First-principles data

crystal & system & theory & remark & largest barrier from any local minimum along the path [eV] \\
\hline
AlN(0001), with NH2 on three in four of the top Al atoms and NH3 on the rest, carrying the product of Ru(chd)(CO)3 → Ru(chd)(CO)2* + CO & reaction Ru(chd)(CO)2* + H2 → Ru(chd)(CO)(H2)* + CO (with further changes of bonds), supercell area of 1.00 nm² & rev-vdW-DF2//r²SCAN+rVV10 & not checked against measurements; a higher saddle may lie on the way; other bonds change too; the ligand could probably leave far faster unaided; the polar slab has an unscreened field; the reference surface relaxed to a lower form; the saddle may be that of another motion; the surface rearranged as it relaxed & 2.63 \\